We ran transition-state theory on ωB97M-V//r2SCAN+rVV10 on the reaction O-H* + Hf(NMe2)4 → O-Hf(NMe2)3* + HNMe2 (Hf(NMe2)4 = tetrakis(dimethylamido)hafnium) at a full inhibitor layer of 1-octanethiol (bound by OctSH + OH* → C8H17S* + H2O; 4.2 per nm²), less one molecule per cell, on a-HfO2 (6.7 OH/nm²) (in-plane cell area 1.19 nm², pressure of the gas 10 Pa) (remark: not checked against measurements; a surface atom is drawn up, over an unknown barrier; an unconfirmed saddle; one patch of a glass that a learned potential made; the separated products may be too high; with estimated vibrations) and found that its log10(r_net / s⁻¹) per site at 150 °C, competing reactions neglected is -19.0, its log10(r_net / s⁻¹) per site at 250 °C, competing reactions neglected is -16.4 and its log10(r_net / s⁻¹) per site at 350 °C, competing reactions neglected is -14.6.
When the reaction WCl4* + H2 → WHCl3* + HCl on TiN(111) with a full O overlayer on the next-layer N sites, a third of it H-terminated, carrying O-WCl4* from WCl5 + O-H* → O-WCl4* + HCl (in-plane cell area 0.93 nm², pressure of the gas 10 Pa) is calculated with transition-state theory on rev-vdW-DF2//r2SCAN+rVV10 (remark: not checked against measurements; a lower path may exist; the precursor's own reaction is doubtful), the log10(r_net / s⁻¹) per site at 150 °C, competing reactions neglected is -10.8, the log10(r_net / s⁻¹) per site at 250 °C, competing reactions neglected is -8.1, the log10(r_net / s⁻¹) per site at 350 °C, competing reactions neglected is -6.4 and the log10(r_net / s⁻¹) per site at 450 °C, competing reactions neglected is -5.1.
We ran r2SCAN+rVV10 on tetrakis(dimethylamido)hafnium adsorbed on a full inhibitor layer of butyltrihydroxysilane (bound by Si(nBu)(OH)3 → SiC4H11O3* + ½ H2; 5.1 per nm²) on clean (0001) facet of Ru (supercell area of 1.57 nm²) and found that its shortest Hf–H distance between the molecule and an inhibitor (Hf in the molecule, H in the inhibitor) is 3.20 angstrom, its precursor Hf height above the top non-hydrogen atom of the undisturbed layer is 2.8 angstrom and its Bader charge of the adsorbate is 0.02 e.
We ran transition-state theory on optB88-vdW//r2SCAN+rVV10 on tricarbonyl(trimethylenemethane)ruthenium adsorbed on a full inhibitor layer of (dimethylamino)trimethylsilane (bound by SiMe3(NMe2) + H* → SiC3H9* + C2H7N; 2.5 per nm²), less one molecule per cell, on hydroxylated α-cristobalite SiO2(101) (4.9 single silanols/nm²) (in-plane cell area 1.63 nm², pressure of the gas 10 Pa) (remark: not checked against measurements; with estimated vibrations) and found that its common logarithm of the fraction of sites occupied by the intact molecule at equilibrium at 250 °C, disregarding reactions is -5.3.
When the reaction C6H5S* + H2O → PhSH + OH* at a full inhibitor layer of benzenethiol (bound by PhSH → C6H5S* + ½ H2; 5.4 per nm²) on clean (111) facet of Cu (in-plane cell area 1.48 nm², pressure of the gas 10 Pa) is calculated with transition-state theory on optB88-vdW//r2SCAN+rVV10 (remark: r2SCAN+rVV10 missed its lab check on layers' densities and losses; includes a rearrangement of the surface), the Arrhenius activation energy at 250 °C, relative to the adsorbed state is 0.44 eV and the log k (base 10, k in s⁻¹) for the surface reaction from the adsorbed state at 250 °C is 9.2.